Simulation summary

| Formula | Space group | Case | Functional | Surface energy γ [J m⁻²] |
|---|---|---|---|---|
| NO2F (1 0 0) surface | Cmc2_1 | - | r2SCAN+rVV10 | 0.08 |
| LiBeTaO4 (0 1 0) surface | Pnma | - | r2SCAN | 1.16 |
| CsBa2SiO4F | I4/mcm | (100) surface | r2SCAN | 0.56 |
| Ta3Os (2 1 0) surface | Pm-3n | - | r2SCAN | 3.16 |